{"formula": "interstitial H near the interface of amorphous Al2O3 on amorphous Si3N4", "case": "2.3 Å into the amorphous Si3N4 from interface 2, bonded to 1 N at charge +1, bonded to 1 Al + 1 Si at charge -1, Fermi level at the VBM of amorphous Si3N4, against H2 molecules", "xc": "HSE06", "remark": "one site in one model; the H stays a proton, with its electrons on the stack's own atoms; not checked against measurements", "formation energy (charge 0) [eV]": 1.81}